First-principles data

Formula; System; Method; Remark; Co-C bond length (min) [Å]; Co-C bond length (max) [Å]; Co-Co bond distance [Å]; Smallest r(Co–Ir) to a substrate atom [Å]; max. Co-Ir bond length (adsorbate-substrate) [Å]; Δz above the uppermost heavy atom of the adsorbate-free surface [Å]
Ir(111), with a quarter layer of O in fcc hollows (2×2); "Co atom (in C10H10Co2O4; bonded to 3 C and Co, and to 4 Ir of the surface) of reacted dicobalt hexacarbonyl tert-butylacetylene (split into C10H10Co2O4 (on Ir), CO (on Ir and O) and CO2 (with O from the slab, with no bond to the surface)), coverage 0.98 per nm²"; r2SCAN+rVV10; other products may be lower; 1.72; 2.00; 2.47; 2.35; 3.07; 0.8